In2PAs (space group P-4m2) (under biaxial strain of -0.8% in the (110) plane) was studied in PET-MAD-S 1.6+D3(BJ) (machine-learned potential) (remark: without LO-TO splitting), where its top optical phonon equals 303 cm⁻¹.
Within PBE+D3(BJ), LaIBr (space group P63mc) (remark: doubtful) is found to have a density of states within about 0.4 eV of the Fermi level of 0.876 states/eV per atom.
PbSi5Ge6 (space group Cm) was studied in LAK, where its hole mass (harmonic mean over directions) equals 0.140 m_e.
Within rev-vdW-DF2, Sn2Si3C4Ge (space group R3m) is found to have a density of states within about 0.2 eV of the Fermi level of 0.182 states/eV per atom.